TiSi₄C₅ (No. 160), biaxially strained by -1% in the (0001) plane by DFT-PBEsol → perpendicular strain ε_⊥ along the (0001) normal 0.335 %
Ti₂GaAl (No. 65) by PET-OMat-S (machine-learned potential) → min. optical phonon freq. at Γ (imag. as negative) 126.2 cm⁻¹
GeSi₁₁ (No. 25) by DFT-PBEsol → volume 20.3 A^3/atom
YTaBr₂Cl₆ (No. 1), +0.5% [001] uniaxial strain by HSE06@PBE → theoretical E_g^dir 3.090 eV
fluorite-type CoSi2 (Fm-3m), +1% uniaxial strain along [111] by DFT-PBE → min. optical phonon freq. at Γ (imag. as negative) 317.7 cm⁻¹
RbVMnO6 (Imma) by HSEsol → magnetization M 0.11 μ_B/atom
strontium titanium oxide (No. 194) by DFT-PBE → unit-cell edge length a 5.626 Å, length of lattice vector c 13.86 Å, D_calc 4.810 g/cc, average nearest-neighbor distance ⟨d_NN⟩ 2.101 Å, shortest bond length from Sr to its first coordination sphere 2.659 Å, d_max from Sr to its first coordination shell 2.831 Å [expt.: SrTiO3 (tausonite, cubic perovskite, Pm-3m): density = 5.12 g/cm³]
PbSnO2Se (I4mm), at 6 GPa by DFT-PBEsol → (V − V_0)/V_0 -7.450 %
CsHg₄As₃ (No. 123) by DFT-PBE (remark: without LO-TO splitting) → highest-frequency Γ mode without LO–TO splitting 119 cm⁻¹
In₃GaSe₄ (No. 65) by WC → density of states within about 0.2 eV of the Fermi energy 0.383 states/eV per atom
LaBi₂FeO₆ (No. 146), at 15 GPa by DFT (r2SCAN) (remark: doubtful) → directionally averaged hole effective mass (harmonic mean) 2.024 m_e
Bi₂SbSe₃ (No. 156), biaxially strained by +2% in the (0001) plane by PBE+D3(BJ) → volume 28.8 A^3/atom
K₂CdF₂Cl₂ (No. 139) by vdW-DF2 → volume 28.1 A^3/atom
Ag₂SbPS₄ (No. 12) by PET-OMAD-S (machine-learned potential) → G_H 28.07 GPa, Young's modulus E in the Hill approximation 75.53 GPa, ν_H 0.346, polycrystalline longitudinal sound velocity 4.618 km s⁻¹, shear sound speed (polycrystalline) 2.243 km s⁻¹, Θ_D (elastic) 283.8 K
Hf₃Zr₂CN₄ (No. 71), biaxially strained by +3.6% in the (001) plane by DFT-PBEsol → unit-cell edge length a 3.325 Å, unit cell dimension b 4.699 Å, length of lattice vector c 15.73 Å, D_calc 10.62 g/cc, average nearest-neighbor distance ⟨d_NN⟩ 2.283 Å, shortest bond length from Zr to its first coordination sphere 2.299 Å
SnWS₂Se₂ (No. 10) by r²SCAN+rVV10 (remark: doubtful: it includes the strain energy of another functional's geometry) → heat of formation -0.42 eV per atom